DFT results

We ran RPBE on the substitutionally Ge-doped Σ5 (210)[001] symmetric tilt GB in fcc Cu (GB area per Ge atom 0.14 nm², pulled perpendicular to the GB at 0 K with Poisson contraction suppressed, GBs spaced 12 Å apart in a 30-site bicrystal of minimum transverse size 3.6 Å) (remark: not checked against measurements) and found that its gain in theoretical tensile strength over the clean boundary (negative if weakened) is -27.2 %.

We ran DFT-r2SCAN on crystalline silicon (Fd-3m) doped to 1.5×10²¹ cm⁻³ with substitutional gallium (3.12 atomic percent) (neutral dopants on a regular lattice, r2SCAN cell of the dopant-free crystal) and found that its mean Δa/a$_{0}$ (free cell) is 0.139 % and its solute lattice expansion coefficient (linear strain per solute number density) is 0.90 Å^3.

When *MoO$_{2}$Cl$_{2}$ + *Si → *MoO$_{2}$Cl + *SiCl on Mo(321) is calculated with r²SCAN+rVV10//rev-vdW-DF2 (remark: the same calculation in rev-vdW-DF2 missed its lab check), the E$_{a}$ relative to separately adsorbed reactants is 1.17 eV.

We ran LC-ωPBE-D3(BJ)/SMD//B3LYP-D4 with no outer waters on the aqueous conversion of [CoCl4(H2O)2]⁻ (octahedral, singlet) to [CoCl4]⁻ (tetrahedral, quintet) (balanced with H2O(l)) (remark: not checked against measurements; a closed shell was kept, though an open one is lower; a structure keeps a stray imaginary mode) and found that its standard Gibbs energy change (ΔG°, 25 °C) is -43.7 kJ/mol.

We ran optB88-vdW//rev-vdW-DF2 on CH$_{2}$CHCH(ads) → CHCHCH(ads) + H(ads) on Si-terminated C54-phase TiSi$_{2}$(111) (remark: the same calculation in rev-vdW-DF2 missed its lab check; the surface itself rearranges) and found that its activation energy from the adsorbed reactant is 0.76 eV.

We ran DFT-PBEsol on a substitutional Fe impurity (Fe$_{\mathrm{Ag}}$) in Ag (silver) [Fm-3m, no. 225] and found that its m$_{loc}$(Fe defect), sign relative to the total moment of the cell is 3.01 μ_B.

We ran DD-RSH-CAM on Si replacing S (Si$_{\mathrm{S}}$) in cubic cadmium sulphide [F-43m, no. 216] and found that its transition level (4+/2+) above E$_{v}$ is 1.33 eV, its transition level (4+/2+) below E$_{c}$ is 1.35 eV, its transition level (2+/0) above E$_{v}$ is 1.69 eV, its transition level (2+/0) below E$_{c}$ is 0.99 eV, its acceptor level (0/-) above E$_{v}$ is 2.02 eV and its acceptor level (0/-) below E$_{c}$ is 0.66 eV.

We ran r²SCAN+rVV10 on the (10-10) 180° domain wall in wurtzite Al$_{0.833}$Ca$_{0.083}$Si$_{0.083}$N (IDB* zigzag inversion boundary, a single random decoration of 216 lattice sites) and found that its average aluminum bond length within a domain is 1.902 angstrom, its average calcium bond length within a domain is 2.223 angstrom, its average silicon bond length within a domain is 1.790 angstrom, its average bond length of Al at the domain wall is 1.893 angstrom, its average bond length of Ca at the domain wall is 2.252 angstrom and its average bond length of Si at the domain wall is 1.789 angstrom.

We ran r²SCAN+rVV10 on the reaction O-H* + O-AlCl2* → (O)2AlCl* + HCl (later ligand exchange; following O-H* + AlCl3 → O-AlCl2* + HCl; the grafted Al is bonded to one O and one OH of the surface) on a-SiO$_{2}$ with 4.1 OH/nm² (1.45 nm² surface cell) (remark: not checked against measurements; one patch of a glass that a learned potential made; other bonds change too) and found that its reaction energy with products at infinite separation is 1.88 eV, its reaction energy with products still adsorbed is 0.95 eV and its desorption energy of the gaseous product is 0.93 eV.

We ran rev-vdW-DF2 on H transfer from adsorbed SiH$_{3}$ to the Mo/Si-terminated tetragonal MoSi$_{2}$(110) surface to give SiH$_{2}$* and H* and found that its Si-H bond length in the transition state (breaking bond) is 2.51 angstrom, its ν$_{imag}$ of the transition state (magnitude, slab frozen) is 174 cm-1, its net atomic Bader charges summed over the adsorbate in the transition state is -0.36 e and its ΔE$_{ZPE}$‡ for the forward reaction is -0.07 eV.

When the tetragonal polymorph of Hf$_{0.5}$Zr$_{0.5}$O$_{2}$ (P42/nmc) with 12.5% of its cation sites taken by Al and 12.5% by Ta (fully relaxed Hf$_{12}$Zr$_{12}$Al$_{4}$Ta$_{4}$O$_{64}$ supercell, one special quasi-random structure) is calculated with DFT-PBEsol (remark: the same calculation in r2SCAN+rVV10 missed its lab check; the tetragonal cell is distorted, and is tetragonal only on average), the energy relative to the polar o-phase (Pca2_1) is -8.1 meV per formula unit.

When the reaction EtSH → SH* + C2H5* (EtSH = ethanethiol) on bare TiN(100) (1.16 nm² cell, gas at 10 Pa) is calculated with transition-state theory on rev-vdW-DF2//r²SCAN+rVV10 (remark: this method missed its lab check on sticking probabilities; a lower path may exist; with estimated vibrations), the log10(k/s⁻¹) from the adsorbed state at 250 °C is 3.7.

When Ge replacing Al (Ge$_{\mathrm{Al}}$) in AlN (aluminum nitride) (charge 0, spin 1/2, about Cs symmetry, nucleus: Ge with 4 N at 1.97 to 2.00 Å, part of the defect and with the most spin) is calculated with DD-PBE0 on HSE06 geometries (remark: this charge is never the stable one), the ⁷³Ge quadrupolar coupling constant is 17.1 MHz and the site spin magnetisation (Voronoi-cell integration) is 0.272 electrons.

When B on Si's site next to Ga on Si's site in diamond cubic Si [Fd-3m] (charge -1, spin 1/2, about C3v symmetry, nucleus: Si with 4 Si at 2.36 to 2.40 Å, 3.63 Å from the atom with the most spin, mean of 3 alike) is calculated with DFT-HSE06 (remark: probably depends on the cell's size), the site spin magnetisation (Voronoi-cell integration) is 0.043 electrons, the spin-up minus spin-down s occupation in the atom's PAW sphere is 0.003 electrons, the local p-channel spin population (PAW-sphere projection) is 0.019 electrons and the N$_{d}$↑ − N$_{d}$↓ in the atom's PAW sphere is 0.001 electrons.

We ran HSE06 on r²SCAN+rVV10 geometries on a parallel bilayer of WSe2 in AbA BcB stacking (under a vertical pressure of 1 GPa, sites lettered from the bottom, anions in capitals) (remark: not checked against measurements) and found that its calculated bandgap is 1.83 eV.

We ran r²SCAN+rVV10 on O-deficient orthorhombic Pca2_1 Hf$_{0.75}$Zr$_{0.25}$O$_{2}$ with uncompensated vacancies on 3.12% of the O sites (fully relaxed at zero stress, one Hf$_{24}$Zr$_{8}$O$_{62}$ special quasirandom structure, uniform switching path that exchanges the polar and spacer layers) (remark: not checked against measurements; an electronic state is unsure; a structure wasn't relaxed in its final electronic state) and found that its E$_{reversed}$ − E$_{initial}$ (dopants fixed in place) is 16.1 meV per formula unit.